DFT results

crystal	system	theory	remark	O K-edge absorption onset at a cross section of 0.25 Mb [eV]	E_centroid (O K-edge XAS, 528–548 eV) [eV]	photon energy of the 1st of 3 absorption maxima at the oxygen K edge [eV]	O K-edge NEXAFS peak energy (2nd peak out of 3) [eV]	oxygen K-edge NEXAFS peak position (3rd peak out of 3) [eV]
amorphous In-Zn oxide (In:Zn = 5:1)	O atom (neighbours In at 2.11 Å (which has 5 O), In at 2.13 Å (6 O), In at 2.30 Å (5 O), In at 2.38 Å (6 O); 1.7 Å from the defect) at an O vacancy (charge +2; the missing O was bonded to 3 In; nearest metals In at 2.0 Å, In at 2.3 Å, In at 2.7 Å, In at 3.2 Å and In at 3.3 Å), 1 eV broadening, energy scale calibrated to ZnO's measured peak	r²SCAN with half a core hole	such values missed their lab check; a learned potential made the glass	531.22	538.06	533.1	537.4	540.2